Calculations on Hf6MoAl (space group I4/mmm) with r2SCAN yield a heat of formation of -0.12 eV atom⁻¹.
With PBEsol+SOC, we obtain for Fe3Ge (space group Pm-3m) a net magnetization of 1.62 μ_B/atom. When it is measured, the saturation moment per atom is 1.65 μB (cubic).
Calculations on CuAg5Sn2Sb2 (space group Pm) with optB88-vdW (remark: doubtful: it includes the strain energy of another functional's geometry) yield a heat of formation of 0.18 eV atom⁻¹.
With r2SCAN+D3(BJ), we obtain for a neutral Se vacancy (site 3 of 6) in TiHfTaSe6 (space group P3m1) (36-atom simulation cell) a mean radial displacement of the defect's first coordination shell (positive outward) of 0.281 Å and a maximum host-atom displacement Δr_max of 0.296 Å.
Calculations on Cu substituting for Hg in AgHg2GaTe4 (space group I-42m) (1 in 8) with HSE06 yield a computed widest band gap in the vicinity of the Fermi level of 0.642 eV.
With rev-vdW-DF2, we obtain for CeCu2Si2 (space group I4/mmm) a mean density of states in a window of roughly ±0.2 eV centred on E_F of 1.647 states/eV per atom.
With r2SCAN, we obtain for Co on the Pt site in Nb2PtSi2 (space group C2/m) (1 out of 6) an energy of substitution of 0.56 eV.
Calculations on the (110) facet of W2Pt3Pd (space group Pmm2) (9.0 Å slab) with r2SCAN yield a work function of 5.27 eV.
With TASK, we obtain for Sb on the Sn site (site 1 of 2) in ordered Sn0.75Si0.25O2 (space group Immm) (1 out of 9) a computed widest band gap in the vicinity of the Fermi level of 2.449 eV and a computed energy gap between occupied and unoccupied states of 0.000 eV.
Calculations on Co2PtNi (space group I4/mmm) with HSE06 yield a mean density of states in a window of roughly ±0.2 eV centred on E_F of 0.429 states/eV per atom, a spin polarisation near the Fermi level of -51.70 % and a highest spin moment of any atom of 2.233 μB.
Calculations on neutral antisite Cu on the In sublattice in ordered CuIn0.5Al0.5O2 (space group Pmma) (32-atom simulation cell) with DD-PBE0 yield a computed energy gap between occupied and unoccupied states of 0.000 eV.
Calculations on Pb on the Ge site in LaPtGeSi (space group P21/m) (1 out of 8) with PBEsol yield a mean density of states in a window of roughly ±0.4 eV centred on E_F of 0.365 states/eV per atom.
Calculations on Te2SeSO8 (space group Cm) with HSE06 (remark: doubtful: it includes the strain energy of another functional's geometry) yield an E_mix (ref. TeSO4 and TeSeO4, both Ima2) of -0.497 meV per atom.
Calculations on the (11-20) facet of AuCuSn2 (space group R-3) (11.0 Å slab) with r2SCAN yield a mean density of states in a window of roughly ±0.2 eV centred on E_F of 0.411 states/eV per atom.
Calculations on a neutral As vacancy (site 3 of 3) in Ga2NAs (space group Pm) (24-atom simulation cell) with r2SCAN yield a mean radial displacement of the defect's first coordination shell (positive outward) of -0.135 Å and a maximum host-atom displacement Δr_max of 0.401 Å.
Calculations on the (110) facet of antifluorite Li2S (8.0 Å slab) with HSE06@PBE yield a conduction band minimum below the vacuum level of 1.57 eV.
Calculations on a neutral N vacancy (site 1 of 2) in GeNO2 (space group Pm) (32-atom cell, from the pure elements) with HSE06+D3(BJ) (remark: doubtful: it includes the strain energy of another functional's geometry) yield an E_f of 4.88 eV.
Calculations on the (101) facet of ScV2Ga4 (space group I4/mmm) (12.0 Å slab) with r2SCAN+D3(BJ)-ATM (remark: doubtful: it includes the strain energy of another functional's geometry) yield a surface energy σ of 1.89 J/m².
Calculations on La on the Gd site in GdP5 (space group P21/m) (1 out of 6) with SOGGA (remark: doubtful) yield a total spin moment per cell of 34.71 μB and a highest spin moment of any atom of 6.795 μB.
Calculations on Te on the Ti site in orthorhombic perovskite BaTiO3 (1 out of 6) with LDA (remark: doubtful: it includes the strain energy of another functional's geometry) yield an energy of substitution of 7.39 eV.
With PBEsol, we obtain for the (010) surface of GaAl4As2Sb3 (space group Cm) (4.2 Å film) a surface energy σ of 0.56 J/m².
With MS0, we obtain for neutral antisite Al on the Pt sublattice in Sc2Pt3Al (space group R-3m) (relative to the pure elements, supercell of 24 atoms) (remark: doubtful: it includes the strain energy of another functional's geometry) an E_f of 1.01 eV.
With r2SCAN, we obtain for ordered ZnSe0.375Te0.625 (space group Cm) a computed widest band gap in the vicinity of the Fermi level of 1.178 eV and a computed energy gap between occupied and unoccupied states of 1.178 eV.
Calculations on IrCuAl2 (space group Cmme) with r2SCAN+SOC yield a mean density of states in a window of roughly ±0.4 eV centred on E_F of 0.082 states/eV per atom.
Calculations on Hf3WC4 (space group C2/m) with PBEsol yield a mean density of states in a window of roughly ±0.2 eV centred on E_F of 0.286 states/eV per atom, a shear modulus (VRH average) of 210.0 GPa, a VRH-averaged elastic modulus E of 505.9 GPa, a Poisson's ratio (Hill) of 0.204, a v_L (polycrystal) of 6.411 km s⁻¹ and a transverse elastic wave velocity in the polycrystal of 3.909 km s⁻¹.
With PBEsol, we obtain for the (100) facet of SrPdIn4 (space group P21/m) (8.8 Å slab) a mean density of states in a window of roughly ±0.2 eV centred on E_F of 0.577 states/eV per atom.
With PET-MAD-S 1.6 (machine-learned potential), we obtain for Ga3NPSb (space group P3m1) a heat of formation of -0.08 eV atom⁻¹.
Calculations on the (100) facet of CaRuAsF (space group P4/nmm) (6.0 Å slab) with vdW-DF yield a mean density of states in a window of roughly ±0.2 eV centred on E_F of 0.540 states/eV per atom.
Calculations on Zn substituting for Al in NiAl2O4 (space group Fd-3m) (1 in 16) with r2SCAN+rVV10 yield a spin polarisation near the Fermi level of -97.20 % and a total spin moment per cell of 17 μB.
With PBEsol, we obtain for Sr4Pd8In3Ga (space group Fmm2) a V/N of 22.7 Å³ per atom.
Calculations on the (110) facet of TiPd2Zn3 (space group P4mm) (4.5 Å slab) with HSE06 yield a mean density of states in a window of roughly ±0.2 eV centred on E_F of 0.349 states/eV per atom and a highest spin moment of any atom of 0.989 μB.
Calculations on the (100) facet of BaIr2In5 (space group Immm) (10.9 Å slab) with HSE06 yield a computed electronic band gap of 0.00 eV.